DFT results

crystal; symmetry; system; functional; remark; result
MgLaHg₂; Fm-3m; uniaxial [110] strain of +2%; PBEsol; -; "density of states N(E) averaged over approximately EF ± 0.2 eV 0.503 states/eV per atom; ⟨vF⟩ 7.078 10⁵ m/s"
potarite (PdHg); -; -; PBEsol; -; "density of states N(E) averaged over approximately EF ± 0.2 eV 0.266 states/eV per atom; ⟨vF⟩ 10.06 10⁵ m/s; Hill shear modulus 38.00 GPa; Hill-averaged Young's modulus 104.9 GPa; second-order elastic constant C11 188.6 GPa; second-order elastic constant C12 113.3 GPa"
YRu₂Ge₂; I4/mmm; -; PBEsol+U; -; density of states N(E) averaged over approximately EF ± 0.2 eV 0.552 states/eV per atom
hcp osmium; -; -; PBE; -; "density of states N(E) averaged over approximately EF ± 0.2 eV 0.590 states/eV per atom; ⟨vF⟩ 7.996 10⁵ m/s"
L12 lanthanum tristannide; -; uniaxial [001] strain of +2.25%; r²SCAN; doubtful; "density of states N(E) averaged over approximately EF ± 0.2 eV 0.570 states/eV per atom; ⟨vF⟩ 6.442 10⁵ m/s"
InBNAs; R3m; -; PBEsol; -; density of states N(E) averaged over approximately EF ± 0.2 eV 0.039 states/eV per atom
NaYBi₆; P4/mmm; -2% (001) biaxial strain; PBEsol; -; "density of states N(E) averaged over approximately EF ± 0.2 eV 0.484 states/eV per atom; average in-plane normal stress (+ tensile, − compressive) -1.114 GPa"
GeSi7; R3; +0.8% biaxial strain in the (0001) plane; GFN1-xTB (tight binding); -; "density of states N(E) averaged over approximately EF ± 0.2 eV 0.104 states/eV per atom; strain energy per atom 0.994 meV/atom; average in-plane normal stress (+ tensile, − compressive) 1.012 GPa"
ZrMoN₂; P-6m2; P = 7.5 GPa; LDA; -; density of states N(E) averaged over approximately EF ± 0.2 eV 0.550 states/eV per atom
ScBN2; P3m1; -; rev-vdW-DF2; -; density of states N(E) averaged over approximately EF ± 0.2 eV 0.139 states/eV per atom
CaTiCd₄Sb₄; P2/m; -; PW91; -; "density of states N(E) averaged over approximately EF ± 0.2 eV 0.409 states/eV per atom; electron spin polarization in an energy window around EF 76.15 %; largest atomic spin magnetic moment 1.391 μ_B"
Cr₂HF; P-4m2; P = 1.5 GPa; PBEsol; not the ground state; "density of states N(E) averaged over approximately EF ± 0.2 eV 1.248 states/eV per atom; ⟨vF⟩ 1.490 10⁵ m/s; electron spin polarization in an energy window around EF 65.91 %; largest atomic spin magnetic moment 1.844 μ_B"